r2SCAN meta-GGA run on Sc₁₂Cu₆Sn (Im-3) finished: plasma frequency = 1.85 eV, rms Fermi velocity = 1.64 ×10⁵ m/s, resistivity times mean free path = 26.9 ×10⁻¹⁶ Ω m²
r2SCAN meta-GGA run on ScNi3B2 (Imma) finished: plasma frequency = 3.54 eV, rms Fermi velocity = 2.96 ×10⁵ m/s, resistivity times mean free path = 12.8 ×10⁻¹⁶ Ω m², lowest plasma frequency = 2.87 eV, highest plasma frequency = 4.23 eV, resistivity times mean free path along best axis = 9.57 ×10⁻¹⁶ Ω m²